First-principles data

Compound, Space group, Case, Theory, Result
BC8 Si, -, "Al on a lattice site, 1 of 32 replaced", PET-OMAD-S (machine-learned potential), substitution energy E_sub 0.4 eV
HfWC, P3m1, "neutral vacancy on the C sublattice, 27-atom supercell", LAK, N(E) within ~0.4 eV of E_F 0.362 states/eV per atom
TaWMo(010) slab, Cmmm, 20.3 Å thin film, PBE, electron work function 4.6 eV
ordered W0.5Mo0.5N(110) slab, Pmm2, 9.1 Å thin film, PET-OMAD-S (machine-learned potential), E_surf 1.8 J/m²
ordered In0.2Ga0.4Al0.4Sb, R3m, -, r2SCAN, harmonic mean of the directional hole effective masses 0.113 m_0
ordered In0.4Ga0.6As, Cm, "substitutional Pb impurity at the In site (site 2 of 2), 1 of 6 replaced", PBEsol+D3(BJ), calculated highest occupied to lowest unoccupied eigenvalue gap 0.000 eV
InGaAlSb3(100) slab, Imm2, 8.9 Å thin film, PBE+D3, conduction band minimum below the vacuum level 3.7 eV
ZnSnN2, R3m, "neutral vacancy on the N sublattice (next to 3 Sn and 1 Zn), 28-atom cell, chemical potentials of the pure elements", PBE, formation energy E_f 1.3 eV